Calculations on SrEuCa<sub>2</sub>Mg<sub>2</sub>P<sub>2</sub>As<sub>2</sub> (space group Cm, no. 8) ((1,1) superlattice) with MACE-MPA-0 (machine-learned potential) yield a Debye temperature from elastic wave velocities of 311.9 K.

Calculations on AgGaSeS (space group Pmm2, no. 25) ((1,1) superlattice) with SevenNet-0+D3(BJ) (machine-learned potential) yield a Debye temperature from elastic wave velocities of 189.3 K.

With GGA-PBEsol, we obtain for Yb2PdPtSb2 (space group Pmn21) (2 + 2 superlattice) a Debye temperature from elastic wave velocities of 217.7 K.

Calculations on CsAlAsH (space group P3m1, no. 156) with GGA-PBEsol yield a Debye temperature from elastic wave velocities of 260.5 K.

With GGA-PBEsol, we obtain for YLuBi<sub>2</sub>O<sub>8</sub> (space group P-1, no. 2) ((2,2) superlattice) a Debye temperature from elastic wave velocities of 366.3 K.

With PET-OMAD-S (machine-learned potential), we obtain for TiTaRe<sub>2</sub>Mo<sub>2</sub> (space group Imm2, no. 44) ((1,1) superlattice) a Debye temperature from elastic wave velocities of 290.1 K.

Calculations on AlAg (space group P-3m1, no. 164) ((2,2) superlattice) with HSE yield a Debye temperature from elastic wave velocities of 268.4 K.

With PET-OMat-S (machine-learned potential), we obtain for TaNbIr<sub>6</sub> (space group P-6m2, no. 187) ((1,1) superlattice) a Debye temperature from elastic wave velocities of 393.1 K.